DFT results

Formula; Space group; Method; Remark; Result
amorphous Ca0.6Si0.4O1.02N0.25 in contact with 4H-SiC; -; r2SCAN with hybrid band edges; a learned potential made the glass; hole barrier 1.38 eV
MnFeCoRh; F-43m, #216; r²SCAN; -; formation energy -0.26 eV per atom
In0.375Ga0.625As0.8125Sb0.1875/Al0.5625Ga0.4375As0.4375Sb0.5625 interface on a (001) InP substrate; -; HSE06 + SOC; -; "electron barrier from the first layer into the second 0.953 eV; hole barrier from the first layer into the second -0.00876 eV; calculated first layer's gap 0.505 eV; calculated second layer's gap 1.45 eV"
Zr2Ta2NbAl15; P4/mmm, #123; PBEsol; -; calculated band gap 0.00 eV
Cmc21 Ca3Ti2O7(100)/Cmcm Gd3NbO7(010); -; r2SCAN+rVV10; -; "work of separation 1.03 J/m²; shortest distance across 2.20 Å; interface dipole -1.64 eV"
Fm-3m SrF2(111)/P-3m1 CaMg2Sb2(0001), fit 2; -; r2SCAN+rVV10; -; "work of separation 0.588 J/m²; shortest distance across 1.93 Å; interface dipole -1.15 eV"
P63/mmc BaNiO3(11-20)/P21/c Ag2SiS3(001) heterojunction; -; r2SCAN+rVV10 with HSE06 band edges; -; "valence offset (film less substrate) -1.86 eV; conduction offset (film less substrate) -1.18 eV"
P63/mmc YSF(0001)/R-3c Al2O3(0001); -; r2SCAN+rVV10; -; "work of separation 1.67 J/m²; shortest distance across 1.73 Å; interface dipole 1.28 eV"
InAs0.8125Sb0.1875/AlAs0.125Sb0.875 on InAs(001); -; HSE06 + SOC; -; "electron barrier from the first layer into the second 1.30 eV; hole barrier from the first layer into the second 0.0848 eV; calculated first layer's gap 0.112 eV; calculated second layer's gap 1.50 eV"
GaPSb (Sb fraction 0.5625)/InAsP (P fraction 0.0625) interface on a (001) InP substrate; -; HSE06 + SOC; -; "electron barrier from the first layer into the second -0.846 eV; hole barrier from the first layer into the second 0.232 eV; calculated first layer's gap 1.00 eV; calculated second layer's gap 0.388 eV"
In3ClF2; R3; an optimally tuned hybrid with spin-orbit coupling; -; calculated band gap 2.55 eV
R-3m Cs2O(0001) on F-43m BeSe(110); -; r2SCAN+rVV10; -; "work of separation 0.273 J/m²; shortest distance across 3.80 Å; interface dipole -1.66 eV"